First-principles data

r2SCAN+rVV10 run on bare NiO(100), top Ni atom (originally bonded to 5 O) carrying 2 Cl (the surface has 2 H on its O atoms), 1.38 nm² cell finished: Bader charge on Ni = 1.13 e, total ligand charge from Bader analysis = -1.27 e, displacement of the Ni atom toward the vacuum = 1.17 Å, shortest bond length between the Ni atom and the surface = 1.99 Å, number of surface atoms still bonded to the Ni atom = 2